DFT results

wurtzite AlN (P63mc), Bi on Al's site, charge +2, no free-carrier scattering, 1e20 defects/cm³, averaged over directions
functional: HSE06 (partly with r2SCAN force constants) + T-matrix and Boltzmann transport
remark: the same calculation in r2SCAN missed its lab check on dopants that give free carriers; the defect's scattering is probably a little low; from a small supercell, whose images affect the defect strongly
lattice thermal conductivity at 200 K: 129 W/(m K)
lattice thermal conductivity at 400 K: 88.1 W/(m K)
lattice thermal conductivity at 600 K: 66.4 W/(m K)

alpha-Al2O3 (R-3c), interstitial H, charge -1, no free-carrier scattering, 1e20 defects/cm³, averaged over directions
functional: HSE06 (partly with r2SCAN force constants) + T-matrix and Boltzmann transport
remark: the same calculation in r2SCAN missed its lab check on dopants that give free carriers; the defect's scattering is probably a little low
lattice thermal conductivity at 200 K: 56.4 W/(m K)
lattice thermal conductivity at 400 K: 23.1 W/(m K)
lattice thermal conductivity at 600 K: 15.2 W/(m K)

4H-SiC (P63mc), W on Si's site, 4H polytype, quasi-cubic (k) Si site, neutral, 2 unpaired electrons, 1e20 defects/cm³, averaged over directions
functional: PBEsol (partly with r2SCAN force constants) + T-matrix and Boltzmann transport
remark: the same calculation in r2SCAN missed its lab check; leaves out scattering by the defect's spin or reorientation; from a small supercell, whose images affect the defect strongly
lattice thermal conductivity at 200 K: 163 W/(m K)
lattice thermal conductivity at 400 K: 102 W/(m K)
lattice thermal conductivity at 600 K: 76.3 W/(m K)

wurtzite BeO (P63mc), beryllium-site magnesium, isotropic average, with 1e20 neutral defects per cm³
functional: HSE06 (partly with r2SCAN force constants) + T-matrix and Boltzmann transport
remark: the same calculation in r2SCAN missed its lab check
lattice thermal conductivity at 200 K: 302 W/(m K)
lattice thermal conductivity at 400 K: 166 W/(m K)
lattice thermal conductivity at 600 K: 114 W/(m K)

GaN, gallium-site tantalum, defects of charge +2 at 1×10²⁰ cm⁻³, no scattering by free electrons or holes, mean over crystal directions
functional: r2SCAN + T-matrix and Boltzmann transport
remark: this method missed its lab check on dopants that give free carriers; the defect's scattering is probably a little low
lattice thermal conductivity at 200 K: 142 W/(m K)
lattice thermal conductivity at 400 K: 81.2 W/(m K)
lattice thermal conductivity at 600 K: 60.0 W/(m K)

rhombohedral ZnInGaO4 (R3m), indium-site silicon, ordered cell, q = +1, no phonon-electron scattering, n_def = 1e20 cm⁻³, isotropic average
functional: HSE06 (partly with r2SCAN force constants) + T-matrix and Boltzmann transport
remark: the same calculation in r2SCAN missed its lab check on dopants that give free carriers; the defect's scattering is probably a little low; the real, disordered material conducts heat much less well
lattice thermal conductivity at 200 K: 37.0 W/(m K)
lattice thermal conductivity at 400 K: 16.2 W/(m K)
lattice thermal conductivity at 600 K: 10.4 W/(m K)

Si, tungsten at a substitutional site, neutral charge state, spin moment 2 μ_B, defect density 1×10²⁰ cm⁻³
functional: r2SCAN + T-matrix and Boltzmann transport
remark: this method missed its lab check; leaves out scattering by the defect's spin or reorientation
lattice thermal conductivity at 200 K: 72.2 W/(m K)
lattice thermal conductivity at 400 K: 45.8 W/(m K)
lattice thermal conductivity at 600 K: 34.3 W/(m K)

diamond (C), chlorine at a substitutional site, net charge +2, 1 unpaired e⁻, 1E20 defects/cc, free-carrier scattering omitted
functional: r2SCAN + T-matrix and Boltzmann transport
remark: this method missed its lab check on dopants that give free carriers; leaves out scattering by the defect's spin or reorientation
lattice thermal conductivity at 200 K: 995 W/(m K)
lattice thermal conductivity at 400 K: 445 W/(m K)
lattice thermal conductivity at 600 K: 384 W/(m K)

zinc-blende GeSi (F-43m), Mg on Ge's site, ordered model, charge -2, no free-carrier scattering, 1e20 defects/cm³
functional: r2SCAN + T-matrix and Boltzmann transport
remark: this method missed its lab check on dopants that give free carriers; the change in the bonds probably reaches beyond the atoms calculated; the real, disordered material conducts heat much less well
lattice thermal conductivity at 200 K: 71.3 W/(m K)
lattice thermal conductivity at 400 K: 42.6 W/(m K)
lattice thermal conductivity at 600 K: 32.0 W/(m K)

zinc-blende BAs, boron-site gallium, N_defect = 1E+20 cm-3, zero defect charge
functional: r2SCAN + T-matrix and Boltzmann transport
remark: this method missed its lab check
lattice thermal conductivity at 200 K: 234 W/(m K)
lattice thermal conductivity at 400 K: 147 W/(m K)
lattice thermal conductivity at 600 K: 114 W/(m K)

β-Si3N4 (P63/m), In on Si's site, charge -1, no free-carrier scattering, 1e20 defects/cm³, averaged over directions
functional: r2SCAN + T-matrix and Boltzmann transport
remark: this method missed its lab check on dopants that give free carriers; the defect's scattering is probably a little low; may not be converged in the phonon mesh; this method makes the pure crystal's conductivity far too high
lattice thermal conductivity at 200 K: 83.1 W/(m K)
lattice thermal conductivity at 400 K: 51.9 W/(m K)
lattice thermal conductivity at 600 K: 39.1 W/(m K)

zinc-blende AlP (F-43m), aluminum-site carbon, 1×10²⁰ cm⁻³ of defects in the +1 charge state, neglecting phonon-carrier scattering
functional: PBEsol (partly with r2SCAN force constants) + T-matrix and Boltzmann transport
remark: the same calculation in r2SCAN missed its lab check on dopants that give free carriers; the defect's scattering is probably a little low
lattice thermal conductivity at 200 K: 83.8 W/(m K)
lattice thermal conductivity at 400 K: 40.6 W/(m K)
lattice thermal conductivity at 600 K: 27.2 W/(m K)